DFT results

crystal, space group, functional, Ir-site bond length averaged over the 12 nearest neighbours [angstrom]
intermetallic Ru2Ir, No. 15, DFT (LDA), 2.662
intermetallic IrCo, No. 12, DFT (PBE), 2.630
CoIrAl5, Cm, DFT (PBEsol), 2.721
intermetallic IrAgCu4, No. 6, DFT (PBEsol), 2.634